Simulation summary

trigonal ZrNb3Al2C2 in P3m1, N substituting for C (N_C) (next to 3 Nb and 3 Zr), site fraction 1/8
functional: GGA-PBEsol
substitution energy: -1.5 eV

Fe5Co3B4 in Cm, Mn substituting for Fe (site 4 of 5), 1 in 15
functional: r²SCAN
substitution energy: 0.0 eV

PtPd8As2 in C2/m
functional: MACE-MPA-0 (machine-learned potential)
lowest optical phonon at the zone centre (negative if imaginary): 52.54 cm⁻¹

trigonal Mo3SnS6Se2 in P3m1, Ge substituting for Sn (Ge_Sn), site fraction 1/4
functional: r2SCAN+rVV10
lattice constant a: 3.294 Å
lattice constant c: 25.29 Å
mean distance from the doped site to its 6 nearest neighbours: 2.811 Å
change in volume per atom: 0.251 %

InBN2 in I-42d, (110) surface, 9.5 Å film
functional: LAK
remark: doubtful: it includes the strain energy of another functional's geometry
surface energy: 1.0 J/m2

inverse perovskite Ba3SiO, neutral interstitial Cu atom (Cu_i), supercell size: 40 atoms
functional: BEEF-vdW
remark: doubtful
net spin moment of the cell: 0.002 μB
largest spin moment on one atom: 0.000 μB

rhombohedral barium bismuth oxide in R-3, Ag substituting for Bi (Ag_Bi) (site 1 of 2), with 25% silver
functional: GAM
calculated widest gap near the Fermi level: 1.325 eV
calculated gap between filled and empty levels: 0.000 eV

monoclinic Sc5GeSeS4 in C2/m
functional: LDA
remark: doubtful: it includes the strain energy of another functional's geometry
energy of mixing from Sc5GeSe5 and Sc5GeS5 in the C2/m structure: -0.862 meV/atom

rhombohedral Bi8Te3 in R-3m
functional: rVV10
elastic constant C33: 41.01 GPa
elastic constant C44: 23.79 GPa
Poisson's ratio (Hill average): 0.275

rhombohedral Ba2SrCa in R3m
functional: SevenNet-l3i5 (machine-learned potential)
volume: 56 Å³/atom

trigonal Hf3PtCu2Zn3 in P31m, neutral Cu-on-Hf antisite defect (Cu_Hf), supercell size: 27 atoms
functional: GGA-PBEsol
density of states within about 0.4 eV of the Fermi level: 0.644 states/eV per atom

La2Pt4GeSi3 in P-4m2, neutral Si vacancy (5-fold site), 30-atom cell
functional: HSE
density of states within about 0.4 eV of the Fermi level: 0.393 states/eV per atom